{"compound": "tetragonal Ba₂O₉SrTi₃", "space_group": "No. 123", "system": "+0.5% uniaxial strain parallel to [001]", "method": "PBE", "lattice constant a [Å]": 3.987, "lattice constant c [Å]": 12.04, "density [g/cm³]": 5.640, "mean distance to the nearest neighbour [Å]": 2.152, "shortest distance from O to its first shell of neighbours [Å]": 1.954, "longest distance from O to its first shell of neighbours [Å]": 2.036}
{"compound": "trigonal Al₅InSb₆", "space_group": "No. 157", "system": "biaxially strained by +2% in the (0001) plane, cell otherwise fixed", "method": "LDA", "remark": "doubtful", "mean electronic relative permittivity": 12.77, "long-wavelength refractive index (mean over directions)": 3.574}
{"compound": "monoclinic Al₅AsInSb₅", "space_group": "No. 8", "method": "PET-OMAD-S (machine-learned potential)", "remark": "without LO-TO splitting", "highest zone-center phonon frequency [cm⁻¹]": 338}
{"compound": "tetragonal ordered Mg₀.₅Hg₀.₅Br₂", "space_group": "No. 115", "method": "LDA", "calculated smallest direct gap [eV]": 1.768}
{"compound": "CdZnSSe", "space_group": "Pmm2", "system": "+2% biaxial strain in the (010) plane", "method": "PBE", "remark": "doubtful", "static dielectric constant": 11.4}
{"compound": "HfO2", "space_group": "P42/nmc", "system": "+1.5% biaxial strain in the (001) plane", "method": "LDA", "strain normal to the (001) plane [%]": -0.591}
{"compound": "thortveitite-type In2Ge2O7", "space_group": "C2/m", "system": "+0.5% uniaxial strain along [001]", "method": "HSE06@PBE", "calculated band gap [eV]": 3.76, "lab value": "unstrained In2Ge2O7 (C2/m): band gap = 4.43 eV"}
{"compound": "tetragonal ordered Hf₀.₂₅Zr₀.₇₅O₂", "space_group": "No. 115", "system": "-3% uniaxial strain parallel to [110]", "method": "PET-MAD-S 1.6 (machine-learned potential)", "energy relative to the unstrained cell [meV/atom]": 13.65, "uniaxial stress, positive in tension [GPa]": -12.95}
{"compound": "tetragonal O₆RuSr₂Ti", "space_group": "No. 123", "method": "r²SCAN", "net magnetic moment [μB per atom]": 0.20}
{"compound": "MoO2Se", "space_group": "P4/mmm", "method": "PBEsol", "calculated band gap [eV]": 0.00}
{"compound": "h-magnesium monoxide", "space_group": "No. 194", "method": "GW (G₀W₀@PBE)", "calculated smallest direct gap [eV]": 5.626, "lab value": "MgO (Fm-3m): band gap = 7.83 eV"}
{"compound": "trigonal CdGa₂O₆Sn", "space_group": "No. 164", "system": "at the lattice parameters of CdAl₂SnO₆", "method": "r2SCAN+D3(BJ)", "mean distance to the nearest neighbour [Å]": 1.935, "mean distance from the Ga site to its 4 nearest neighbours [Å]": 1.875}